DFT results

crystal & space group & system & method & result \\
\hline
cubic manganese aluminum & Pm-3m & Mg$_\text{Al}$ defect, site fraction 1/16 & r2SCAN & lattice constant a 3.045 Å; mean distance from the doped site to its 8 nearest neighbours 2.678 Å; change in volume per atom 1.354 % \\
monoclinic Co$_5$Rh$_2$Ni & Cm & - & PBEsol & lattice constant a 4.411 Å; lattice constant b 2.547 Å; lattice constant c 16.36 Å; density 10.15 g/cm³; mean distance to the nearest neighbour 2.463 Å; mean distance from Rh to its 12 nearest neighbours 2.566 Å \\
monoclinic HfTi$_5$N$_5$ & C2/m & Zr$_\text{Hf}$ defect, site fraction 1/4 & r2SCAN & lattice constant a 9.594 Å; lattice constant b 4.317 Å; lattice constant c 6.049 Å; mean distance from the doped site to its 6 nearest neighbours 2.189 Å; change in volume per atom 0.219 % \\
rhombohedral W$_7$Ni$_6$ & R-3m & - & r2SCAN & lattice constant a 4.755 Å; lattice constant c 26.24 Å; density 15.89 g/cm³; mean distance to the nearest neighbour 2.482 Å; shortest distance between two atoms 2.352 Å \\
monoclinic Ba$_2$Ca$_3$Ag$_2$ & C2/m & - & r2SCAN & lattice constant a 13.11 Å; lattice constant b 4.469 Å; lattice constant c 10.20 Å; density 3.729 g/cm³; mean distance to the nearest neighbour 3.233 Å; β of the conventional cell 114.5 ° \\
Cs3IrF6 & C2/m & - & HSE06 & lattice constant a 11.54 Å; lattice constant b 6.612 Å; lattice constant c 6.962 Å; density 5.308 g/cm³; mean distance to the nearest neighbour 2.304 Å; β of the conventional cell 123.8 ° \\
tetragonal MgZnSe$_2$ & I-42d & Sb$_\text{Mg}$ defect, site fraction 1/8 & r2SCAN & lattice constant a 5.889 Å; lattice constant c 11.55 Å; mean distance from the doped site to its 4 nearest neighbours 2.842 Å; change in volume per atom 2.478 % \\
Ca3LaPt8 & Cm & - & r2SCAN & lattice constant a 9.422 Å; lattice constant b 5.441 Å; lattice constant c 9.433 Å \\